First-principles data

non-crystalline Si₃N₄ with 4.3 surface NH₂ and 4.3 surface NH per square nanometer, butylamine adsorbed, 1.16 nm² supercell, gas pressure 10 Pa
functional: transition-state theory on ωB97M-V//r2SCAN+rVV10
remark: not checked against measurements; one patch of a glass that a learned potential made; the slab has a lower form
log10 of the equilibrium fractional coverage by the intact molecule, ignoring reactions (250 °C): -6.5

TiN(100) (clean surface), tricarbonyl(cycloheptatriene)molybdenum adsorbed on a full inhibitor layer of butanal (bound by butanal → C4H7O* + ½ H2; 5.6 per nm²), 1.78 nm² supercell, gas pressure 10 Pa
functional: transition-state theory on r2SCAN+rVV10
remark: not checked against measurements; its electronic state is in doubt; with estimated vibrations
log10 of the equilibrium fractional coverage by the intact molecule, ignoring reactions (250 °C): -9.0

amorphous SiO2 with 4.1 OH per nm², (cyclopentadienyl)tris(dimethylamido)hafnium adsorbed on a full inhibitor layer of acetic acid (bound by AcOH + OH* → C2H3O2* + H2O; 3.4 per nm²), 1.45 nm² cell, gas at 10 Pa
functional: transition-state theory on ωB97M-V//r2SCAN+rVV10
remark: not checked against measurements; one patch of a glass that a learned potential made; the slab has a lower form; with estimated vibrations
log10 of the equilibrium fractional coverage by the intact molecule, ignoring reactions (250 °C): -7.8

amorphous Al2O3 with 7.2 OH per nm², bis(tert-butylimido)bis(dimethylamido)molybdenum adsorbed on a full inhibitor layer of (dimethylamino)trimethylsilane (bound by SiMe3(NMe2) + H* → SiC3H9* + C2H7N; 2.7 per nm²), 1.11 nm² cell, gas at 10 Pa
functional: transition-state theory on rev-vdW-DF2//r2SCAN+rVV10
remark: not checked against measurements; crowded by its periodic images; one patch of a glass that a learned potential made; the slab has a lower form; with estimated vibrations
log10 of the equilibrium fractional coverage by the intact molecule, ignoring reactions (250 °C): -8.9